Within HSE06+D3(BJ), Ga2Br3I3 (P-6) (P = 3 GPa) is found to have a computed direct gap Eg,dir of 2.964 eV. Within HSE06 hybrid DFT, GaCs2H4F (P4/mmm) is found to have a computed direct gap Eg,dir of 2.458 eV and a median of the optical transition energies of 9.605 eV.